Computed values

With WC, we obtain for Hf1 Hg1 Te2 in P3m1, No. 156 a mean density of states in a window of roughly ±0.2 eV centred on E$_F$ of 0.189 states/eV per atom and an average Fermi velocity of 4.198 10⁵ m/s.

With HSE06 hybrid DFT, we obtain for C4 Ge1 Si3 Sn2 in I$\bar{4}$m2, No. 119 a lowest Γ-point phonon frequency excluding acoustic modes (imaginary reported as negative) of 99.06 cm-1.